DFT results

At the PBEsol+D3 level, ordered Mg$_{0.2}$Hg$_{0.4}$Zn$_{0.4}$Te(100) (space group I$\bar{4}$m2) (t$_{film}$ = 8.9 Å) (remark: doubtful: it includes the strain energy of another functional's geometry) shows an E$_{surf}$ of 0.42 J m-2. According to r2SCAN+SOC, Y$_3$Au$_2$Ag$_3$(10$\bar{1}$0) (space group P$\bar{6}$2m) (t$_{film}$ = 19.1 Å) (remark: doubtful: it includes the strain energy of another functional's geometry) has an E$_{surf}$ of 1.43 J m-2. At the r2SCAN+SOC level, Y3PdCu2 (space group P4/mmm) shows a DOS within ~0.4 eV of E$_F$ of 0.663 states/eV per atom. According to r2SCAN, a Cd substitutional on Zn in VNi$_2$Zn (space group P4/mmm) (1 out of 8) has a unit-cell edge length a of 2.578 Å, a lattice parameter c of 7.092 Å, a doped-site bond distance d$_{avg}$, averaged over the 12 nearest neighbours of 2.606 Å and a per-atom volume change ΔV/V$_0$ of 1.791 %. According to r2SCAN+D3(BJ), Ca$_3$Mg$_2$Ag(110) (space group P4/mmm) (t$_{film}$ = 7.9 Å) has a DOS within ~0.2 eV of E$_F$ of 0.835 states/eV per atom. According to PET-OMAD-S (machine-learned potential), Ca substituting for Sr in Sr3Ni4Sb4 (space group I-42m) (1 in 9) has a substitution energy of -0.02 eV. According to r2SCAN, Sr$_2$Ca$_4$La(11$\bar{2}$0) (space group P3m1) (t$_{film}$ = 7.8 Å) has an E$_{surf}$ of 0.48 J m-2. At the r2SCAN level, a neutral Sn vacancy in Cd3Sn3WO12 (space group R3) (38-atom cell) shows a total magnetization of the cell of 4 μ_B and a maximum local spin moment of 0.733 μ_B. According to r2SCAN+SOC, PtSbSe(010) (space group Pmn2$_1$) (t$_{film}$ = 15.5 Å) (remark: doubtful: it includes the strain energy of another functional's geometry) has an E$_{surf}$ of 1.26 J m-2. At the r2SCAN level, the (10-10) surface of TaCrAlC (space group P63mc) (5.1 Å film) (remark: doubtful: the reference from which the result counts may be unsound) shows an E$_{surf}$ of 2.38 J m-2. According to SOGGA, a Fe substitutional on Cr in HfCrAs (space group P31m) (1 out of 9) has a DOS within ~0.4 eV of E$_F$ of 0.675 states/eV per atom, a spin polarization ratio near the Fermi energy of 1.68 %, a total magnetization of the cell of 0.718 μ_B and a maximum local spin moment of 1.213 μ_B. At the MACE-MPA-0 (machine-learned potential) level, BaSrPd2Te2 (space group Pc) shows a volume per atom of 29.5 Å³ per atom. According to HSE06, Ag$_5$Cu$_3$(100) (space group C2/m) (t$_{film}$ = 13.5 Å) has a vacuum work function of 4.11 eV. According to LDA, a neutral Co vacancy in CoGeTe (space group Pbca) (24-atom cell) has a calculated energy gap between occupied and unoccupied states of 0.000 eV. According to LDA, Mg$_5$PbGe$_6$O$_{18}$ (space group P1) (close dopant pair) has a calculated largest gap near E$_F$ of 2.163 eV and a calculated energy gap between occupied and unoccupied states of 2.163 eV. According to LDA, Na$_2$CS$_3$ (space group C2/c) has a calculated largest gap near E$_F$ of 1.048 eV and a calculated energy gap between occupied and unoccupied states of 1.048 eV. At the HSE06 level, Ba$_2$Al(10$\bar{1}$0) (space group P$\bar{6}$2m) (t$_{film}$ = 22.7 Å) shows a calculated band gap of 0.00 eV. According to r2SCAN, ordered Ta$_{0.5}$Nb$_{2.5}$W(100) (space group I4/mmm) (t$_{film}$ = 4.6 Å) has a vacuum work function of 4.53 eV. At the rVV10 level, a neutral S vacancy (site 6 of 8) in WMo$_2$VS$_8$ (space group P3m1) (36 atoms per supercell) shows an average nearest-neighbor outward relaxation at the defect site of -0.008 Å and a maximum host-atom displacement of 0.088 Å. At the WC level, a neutral vanadium vacancy in ScV$_4$Al$_8$ (space group I4/mmm) (26 atoms per supercell) shows a DOS within ~0.4 eV of E$_F$ of 0.779 states/eV per atom. According to r2SCAN+rVV10, a Ni substitutional on In in Ti$_3$InS$_6$ (space group R$\bar{3}$) (1 out of 4) has a DOS within ~0.4 eV of E$_F$ of 0.563 states/eV per atom. According to HSE06, a Se substitutional on P (site 2 of 6) in ordered W$_{0.25}$Mo$_{0.75}$P$_{1.5}$As$_{0.5}$ (space group Cm) (1 out of 18) has a DOS within ~0.4 eV of E$_F$ of 0.096 states/eV per atom. At the HSE06 level, Tl2Au4S3 (space group Pmmn) shows a calculated largest gap near E$_F$ of 1.682 eV and a calculated energy gap between occupied and unoccupied states of 1.682 eV. In experiments on Tl2Au4S3 (phase not stated), the band gap is 1.63 eV (direct). At the v2-sregTM level, ordered BaSe$_{0.75}$Te$_{0.25}$ (space group Pmmm) shows a m$_h$* (harmonic average over directions) of 0.522 m0.